First-principles data

According to r²SCAN+rVV10, Ba<sub>2</sub>SrAg (0 1 0) (space group No. 62) (thickness t = 5.5 Å) has a surface energy per unit area of 0.44 J m⁻².
According to r²SCAN, the (100) surface of Zn2Ge3O8 (space group C2/m) (14.4 Å film) has a surface energy per unit area of 0.59 J m⁻².
According to GGA-PBEsol, YZrBi (1 0 0) (space group No. 129) (thickness t = 6.5 Å) has a surface energy per unit area of 1.36 J m⁻².
At the r²SCAN+D3(BJ) level, the (100) surface of alpha-V2O5 (space group Pmmn) (8.8 Å film) shows a surface energy per unit area of 0.91 J m⁻².